DFT (PBEsol) gives L21 MnCo$_2$Sb (at 1.5 GPa) a softest optical mode frequency at q = 0 (negative if unstable) of 202.7 cm^-1.